Calculated properties

Calculations on Co_Ni in Rb2NiBr4Cl2 (I4/mmm) (1 in 4) with r2SCAN (remark: doubtful) yield a total spin magnetic moment of the cell of 1.025 μ_B and a largest local magnetic moment (spin contribution) of 1.097 μ_B.
Calculations on Cd_In (site 2 of 2) in In2B5N7 (Cm) (16.7% Cd) with LAK (remark: doubtful) yield a total spin magnetic moment of the cell of 0.333 μ_B and a largest local magnetic moment (spin contribution) of 0.084 μ_B.